Simulation summary

Calculations on CaAg2(CO3)2 (R-3) with r2SCAN meta-GGA (remark: elastically unstable) yield an elastic stiffness C15 of 8.7 GPa.